Sc₃Rh (P6₃/mmc), ISPIN = 1 | r2SCAN+rVV10 | density 5.01 g/cm³ | cohesive energy 4.97 eV/atom | states at Fermi level 1.564 per eV per atom
Cu2SiS3 (Imm2) | r2SCAN+rVV10 | density 4.03 g/cm³ | energy above competing phases 14 meV/atom | cohesive energy 4.26 eV/atom; vs experiment: Cu2SiS3 (hexagonal, P63mc): density 3.89 g/cm³ (high-temperature modification, from X-ray cell)
Ce₂Mn₃Cu₉P₇ (P6̄) | r2SCAN (remark: the magnetic order is undecided) | largest atomic moment 3.91 μB | magnetisation 0.00 T | size of the spin polarisation at Fermi level 0.00 % | lead of parallel spins over the best other order -89 meV per magnetic atom
Sr₃Pt₂ (R3̄) | r2SCAN+rVV10 | density 7.44 g/cm³ | energy above competing phases -15 meV/atom | cohesive energy 4.38 eV/atom | states at Fermi level 0.39 per eV per atom
HgGeTe (P3m1), neutral Hg vacancy, Hg-rich conditions | r2SCAN+rVV10 | defect formation energy 0.29 eV
beta-NaFeO2-type CdGeN₂ | r2SCAN+rVV10 | energy of formation -0.15 eV/atom
Mn₃FeCo₄ (P4/mmm) | OFR2 | largest atomic moment 2.93 μB | magnetisation 2.20 T | size of the spin polarisation at Fermi level 85 % | lead of parallel spins over the best other order 104 meV per magnetic atom
Mg₇Ta₁₆VO₄₈ (Fmmm) | HSE06 | computed band gap 1.72 eV
La2NiP (Cmcm) | r2SCAN | net moment 0.00 μB/atom
In3Se2S2 (C2/m) | r2SCAN | mean surface energy of the equilibrium shape 0.24 J/m² | share of the equilibrium shape on its main form of face 40 % | flatness of the equilibrium shape 1.51 | elongation of the equilibrium shape 1.13 | sphericity of the equilibrium shape 0.84 | formation energy of a 5 nm particle -0.626 eV per atom
Tl₂SiSe₃ (P1̄) | G0W0 with spin-orbit coupling | computed band gap 2.49 eV; vs experiment: Tl2SiSe3 (phase not stated): band gap 2.1 eV
Pd7Se2 (P21/c), (012) surface | r2SCAN+rVV10 | surface energy 1.26 J/m2
Y₂ZrN₃ (I4/mmm) | r2SCAN | net moment 0.00 μB/atom
wolframite-type GaTaO₄, Na interstitial | r2SCAN, against HSE06's band edges | defect's donor level, below the conduction-band bottom 0.54 eV | defect's deepest level, from the nearer band edge 0.54 eV
hexagonal Ge₂Sb₂Te₅ (P3̄m1) | HSE06+D3 | energy of formation -0.09 eV/atom; vs experiment: formation enthalpy -96.16 kJ/mol (layered tetradymite-like, 298 K, silver-saturated, extrapolated from 455-505 K, EMF of galvanic cells)
Pm6CuS5 (C2/m), neutral S vacancy | r2SCAN (remark: 4f moments left out) | change of the net moment by a vacancy 0.00 μB